We ran DFT-PBEsol on Ga grain-boundary diffusion in the Σ = 11 (113)[11̄0] symmetric tilt GB of FCC Ir (remark: the same calculation in r2SCAN missed its lab check) and found that its energy of the substitutional Ga above the most stable state of Ga there is 0.00 eV and its energy of the pair of substitutional Ga and a vacancy on Ir sites above the most stable state of Ga there is 1.36 eV.